First-principles data

According to DFT-r2SCAN, an In atom (bonded to 5 O; 3.31 Å from the defect) at an O vacancy (charge +2; the missing O was bonded to 1 In, 1 Ga and 1 Zn; nearest metals Zn at 2.0 Å, In at 2.3 Å, Ga at 2.5 Å, Zn at 3.1 Å and In at 3.3 Å) in amorphous InGaZnO<sub>4</sub> quenched at 270 K/ps (remark: such values missed their lab check, which had only other elements; a learned potential made the glass; the sign means little, as η is near 1) has a ¹¹⁵In NQCC (C_Q) of -155 MHz and a quadrupole asymmetry parameter η of 0.93.